Computed values

Formula	Case	Method	Remark	Mean Cl-Ti ICOHP for added chlorine bonded to 2 Ti [eV]	Average covalent bond order ICOBI between Cl and Ti for newly added Cl bonded to 2 Ti
initially clean anatase TiO2(101) after substitution of 0.9 O atoms per nm², each by 2 Cl	1.16 nm² cell	r2SCAN+rVV10	from a provisional projection	-2.77	0.50